First-principles data

| crystal | space group | theory | result |
|---|---|---|---|
| Lu2GeO5 | C2/c, No. 15 | the study of doping limits (r2SCAN, against HSE06's band edges) | upper limit of the Fermi level under n-type doping, measured down from the CBM 1.07 eV; p-type doping limit above the VBM 1.22 eV |
| 10H-SiC | P3m1, No. 156 | the study of doping limits (r2SCAN, against HSE06's band edges) | upper limit of the Fermi level under n-type doping, measured down from the CBM -1.47 eV |
| ordered In0.875Ga0.125P | F-43m, No. 216 | the study of doping limits (r2SCAN+rVV10, against HSE06's band edges) | upper limit of the Fermi level under n-type doping, measured down from the CBM -0.71 eV; p-type doping limit above the VBM -0.38 eV |
| AgGa5Se8 | Amm2, No. 38 | the study of doping limits (r2SCAN+rVV10, against HSE06's band edges) | upper limit of the Fermi level under n-type doping, measured down from the CBM 0.35 eV; p-type doping limit above the VBM 0.04 eV |
| Co2Sn3Se3 | R-3, No. 148 | the study of doping limits (r2SCAN, against HSE06's band edges) | upper limit of the Fermi level under n-type doping, measured down from the CBM 0.01 eV; p-type doping limit above the VBM -0.58 eV |
| Pr2Ti3O8Cl2 | Pbcn, No. 60 | the study of doping limits (r2SCAN, against HSE06's band edges) | upper limit of the Fermi level under n-type doping, measured down from the CBM -0.18 eV; p-type doping limit above the VBM 1.59 eV |
| NaCuTe | P4/nmm, No. 129 | the study of doping limits (r2SCAN, against HSE06's band edges) | upper limit of the Fermi level under n-type doping, measured down from the CBM 1.44 eV; p-type doping limit above the VBM -0.66 eV |
| ordered Hg0.8Cd0.2Se | I-4m2, No. 119 | the study of doping limits (r2SCAN+rVV10, against HSE06's band edges) | upper limit of the Fermi level under n-type doping, measured down from the CBM -0.95 eV |
| ScGa3S6 | R3, No. 146 | the study of doping limits (r2SCAN, against HSE06's band edges) | upper limit of the Fermi level under n-type doping, measured down from the CBM 0.03 eV; p-type doping limit above the VBM 0.82 eV |
| SrLa2Se4 | I-42d | the study of doping limits (r2SCAN, against HSE06's band edges) | upper limit of the Fermi level under n-type doping, measured down from the CBM 0.10 eV; p-type doping limit above the VBM 1.15 eV; lesser of the p-type doping limit above E_V and the n-type doping limit below E_C 0.10 eV |
| ZnGeAsP | I212121, No. 24 | the study of doping limits (r2SCAN+rVV10, against HSE06's band edges) | upper limit of the Fermi level under n-type doping, measured down from the CBM 0.47 eV; p-type doping limit above the VBM -0.27 eV; lesser of the p-type doping limit above E_V and the n-type doping limit below E_C -0.27 eV |
| Al6Ge5 | R-3c | the study of doping limits (r2SCAN, against HSE06's band edges) | upper limit of the Fermi level under n-type doping, measured down from the CBM 0.10 eV; p-type doping limit above the VBM -0.27 eV; larger of the n-type and p-type doping limits 0.10 eV |
| ScSiTe3 | P-31m, No. 162 | the study of doping limits (r2SCAN+rVV10, against HSE06's band edges) | upper limit of the Fermi level under n-type doping, measured down from the CBM -0.47 eV; p-type doping limit above the VBM 0.03 eV |
| Ti3Sn7O20 | Cmmm, No. 65 | the study of doping limits (r2SCAN, against HSE06's band edges) | upper limit of the Fermi level under n-type doping, measured down from the CBM -0.428 eV; p-type doping limit above the VBM 1.01 eV |
| 1T-Sc2CCl2 | P-3m1, No. 164 | the study of doping limits (r2SCAN+rVV10, against HSE06's band edges) | upper limit of the Fermi level under n-type doping, measured down from the CBM -1.78 eV; p-type doping limit above the VBM 0.75 eV |
| Sr2Ca(PO4)2 | R-3m | the study of doping limits (r2SCAN, against HSE06's band edges) | upper limit of the Fermi level under n-type doping, measured down from the CBM 2.71 eV; p-type doping limit above the VBM 1.33 eV |
| Ca6ThO8 | Fm-3m, No. 225 | the study of doping limits (r2SCAN, against HSE06's band edges) | upper limit of the Fermi level under n-type doping, measured down from the CBM 0.80 eV; p-type doping limit above the VBM 2.26 eV |
| Ag2ZnSnTeS3 | Cm, No. 8 | the study of doping limits (r2SCAN+rVV10, against HSE06's band edges) | upper limit of the Fermi level under n-type doping, measured down from the CBM 0.26 eV; p-type doping limit above the VBM -0.21 eV |
| LiBS2 | I-42d | the study of doping limits (r2SCAN, against HSE06's band edges) | upper limit of the Fermi level under n-type doping, measured down from the CBM 1.27 eV; p-type doping limit above the VBM -0.11 eV |
| Ga27As26N | P1, No. 1 | the study of doping limits (r2SCAN, against HSE06's band edges) | upper limit of the Fermi level under n-type doping, measured down from the CBM 0.01 eV; p-type doping limit above the VBM -0.54 eV; lesser of the p-type doping limit above E_V and the n-type doping limit below E_C -0.54 eV |
| pyrochlore La2Hf2O7 | Fd-3m | the study of doping limits (r2SCAN, against HSE06's band edges) | upper limit of the Fermi level under n-type doping, measured down from the CBM 0.81 eV; p-type doping limit above the VBM 1.17 eV; lesser of the p-type doping limit above E_V and the n-type doping limit below E_C 0.81 eV |
| SrCa2O3 | P-3m1, No. 164 | the study of doping limits (r2SCAN, against HSE06's band edges) | upper limit of the Fermi level under n-type doping, measured down from the CBM 0.11 eV; p-type doping limit above the VBM 0.09 eV |
| RbCu2TaTe4 | Ama2, No. 40 | the study of doping limits (r2SCAN, against HSE06's band edges) | upper limit of the Fermi level under n-type doping, measured down from the CBM 0.38 eV; p-type doping limit above the VBM -0.37 eV; lesser of the p-type doping limit above E_V and the n-type doping limit below E_C -0.37 eV |
| AlS | R3m | the study of doping limits (r2SCAN+rVV10, against HSE06's band edges) | upper limit of the Fermi level under n-type doping, measured down from the CBM -0.87 eV; p-type doping limit above the VBM 0.07 eV |